DFT results

compound	space group	functional	frequency of the lowest Γ-point optical mode (negative values denote imaginary frequencies) [cm-1]
GeSiP2	#8	MACE-MPA-0+D3(BJ) (machine-learned potential)	66.02
CoPd2Ni3	Amm2	EAM (force field)	128.7
GaVC2	#160	PBEsol	153.6
HfNbS4	#10	rev-vdW-DF2	74.94
TiSn2S6	#12	PET-OMat-S+D3(BJ) (machine-learned potential)	-94.92
Ga3Al2P4As	#160	SevenNet-l3i5 (machine-learned potential)	49.50
HfTiSi4	#13	SevenNet-0 (machine-learned potential)	94.66
Li3InGa	R3m	PBE	107.9
LaSeBr	Pnma	PBE	26.77
Hg5Se2Te3	#160	Stillinger-Weber (force field)	22.41
Co2CuAl	#15	EAM (force field)	102.1
PbSnSSe	#160	LDA	24.49
VWCo2Si2	Pmc21	PET-OMat-S (machine-learned potential)	122.7
KSn2AsBr2	P-6m2	PBEsol	48.40
FeCoNi	P3m1	PET-OMat-S (machine-learned potential)	100.9
MgZnSe2	#160	PBEsol	50.71